Q: What does rev-vdW-DF2 give for cyclo-C(CH)CHCHCHCH adsorbed on Rh(100)?
A: The d_min(C–Rh), adsorbate C to surface Rh is 2.07 angstrom and the maximum C-C bond length within the adsorbate is 1.49 angstrom.